r2SCAN+rVV10 gives the (0001) surface of Ba3Sr3Ag4Te14 (space group P-3) an E_surf of 0.44 J/m2. DFT (r2SCAN) gives the (010) surface plane of wolframite-type ScTaO₄ an E_surf of 1.05 J/m2. DFT (r2SCAN) gives the (102) surface plane of Os₅Al₃ (space group P4/mmm) an E_surf of 2.57 J/m2. DFT (r2SCAN) predicts that the (010) surface plane of Ta₂MoTcNi₂B₄ (space group Pmm2) (treated as non-magnetic) has an E_surf of 3.17 J/m2. DFT (r2SCAN) gives the (211) surface plane of SrAcGaTiO₆ (space group P4₂/mmc) an E_surf of 1.47 J/m2. DFT (r2SCAN) predicts that the (10-11) surface plane of KSc₃Te₄ (space group R-3m) has an E_surf of 0.52 J/m2. DFT (r2SCAN) gives the (331) surface of ZrRhBi (space group F-43m) (remark: may be polar) an E_surf of 1.66 J/m2. DFT (r2SCAN) gives the (10-12) surface plane of CaBi₂O₆ (space group P-31m) an E_surf of 0.94 J/m2.